CaCuPtSi2 (I-4m2, tetragonal), biaxially strained by +2.4% in the (001) plane; HSEsol; minimum optical phonon frequency ω_min at the Γ point (imaginary modes negative) 73.01 cm-1
BeCd3S2Se2 (R3m, rhombohedral), biaxially strained by +0.5% in the (10-10) plane; r²SCAN+rVV10; theoretical E_g^dir 1.266 eV
hexagonal CdTe, biaxially strained by +1% in the (11-20) plane; PBEsol+D3(BJ); E(ε) − E(0) 1.236 meV atom⁻¹; mean in-plane stress σ_∥ (positive = tensile) 0.570 GPa
InIr2Ta (I4/mmm, tetragonal); OFR2; mean atomic volume 16.1 Å^3/atom
Au2BaGaGe (I-4m2, tetragonal), biaxially strained by -2.25% in the (110) plane; SevenNet-0 (machine-learned potential); minimum optical phonon frequency ω_min at the Γ point (imaginary modes negative) 43.11 cm-1
ordered In0.2Al0.8P (R3m, rhombohedral); rev-vdW-DF2; hole effective mass m_h* harmonically averaged over directions 0.362 mₑ
MgMnNi4Au2N2 (I4/mmm); HSE (remark: not the ground state); net magnetization 0.56 μ_B/atom
N2TaW (Cmc21, orthorhombic); WC; density of states within about 0.2 eV of the Fermi energy 0.406 states/eV per atom
LaPd4Rh2 (I4/mmm, tetragonal); MACE-MPA-0 (machine-learned potential); mean atomic volume 17.6 Å^3/atom
ordered In0.25Al0.75P (Amm2, orthorhombic); GGA-PBEsol (remark: without LO-TO splitting); top zone-centre optical mode 431 cm-1
BaSnSr (F-43m, cubic); LDA; enthalpy of formation -0.60 eV atom⁻¹
GeLu2Rh3 (R-3m, rhombohedral); MACE-MPA-0 (machine-learned potential) (remark: without LO-TO splitting); top zone-centre optical mode 259 cm-1
Cu2S2SeZr (Cm, monoclinic); GGA-PBEsol; speed of sound (longitudinal, polycrystalline) 4.113 km s⁻¹; v_t (polycrystal) 2.091 km s⁻¹; Debye characteristic temperature from elastic data 262.0 K
Cd2STe6Zn5 (R3m, rhombohedral); GGA-PBEsol (remark: doubtful: the gap is so narrow that the bands may be inverted); hole effective mass m_h* harmonically averaged over directions 0.184 mₑ
Ge4Ni2VZr (P4mm, tetragonal); GGA-PBEsol; density of states within about 0.2 eV of the Fermi energy 0.757 states/eV per atom; spin polarization near E_F -5.03 %; maximum site-projected spin moment 0.256 μ_B
As3Cl4PTe4 (P3m1, trigonal); PBEsol+D3; enthalpy of formation -0.39 eV atom⁻¹
AlCu2Ga3O8 (R-3m, rhombohedral); MACE-MPA-0 (machine-learned potential) (remark: without LO-TO splitting); top zone-centre optical mode 604 cm-1
Fe2MnSi (Fm-3m, cubic), sheared by +2.4% between the [110] and [001] axes; r²SCAN (remark: without LO-TO splitting); top zone-centre optical mode 368 cm-1
La2NiPd (P4/mmm, tetragonal); PET-OMat-S (machine-learned potential) (remark: without LO-TO splitting); top zone-centre optical mode 123 cm-1
ZrPtSSe3 (P3m1); HSE06+D3(BJ); theoretical band gap 0.62 eV
Mo2Ta5 (R-3m, rhombohedral); EAM (force field) (remark: without LO-TO splitting); top zone-centre optical mode 207 cm-1
HLiPt (P4/mmm, tetragonal); GGA-PBEsol; single-crystal elastic constant C33 110.1 GPa; single-crystal elastic constant C44 32.39 GPa; Drude plasma energy ħω_p averaged over directions 6.359 eV; intraband plasma frequency ω_p (E ∥ ab) 6.778 eV; intraband plasma energy for polarisation parallel to the c axis 5.425 eV; ⟨ρλ⟩ (orientational average) 13.12 10⁻¹⁶ Ω m²
CuLaSb (P63/mmc, hexagonal); PET-OMat-S (machine-learned potential); single-crystal elastic constant C44 51.66 GPa; Poisson's ratio (Hill) 0.253; speed of sound (longitudinal, polycrystalline) 4.229 km s⁻¹; v_t (polycrystal) 2.432 km s⁻¹; Debye characteristic temperature from elastic data 275.8 K
FH2K2Na (Cm, monoclinic), biaxially strained by +1.2% in the (001) plane; r²SCAN; unit cell dimension a 19.60 Å; b-axis length 3.769 Å; lattice parameter c 6.480 Å; ρ 1.802 g/cm³; average nearest-neighbor distance 2.551 Å; minimum distance from K to its nearest neighbors 2.585 Å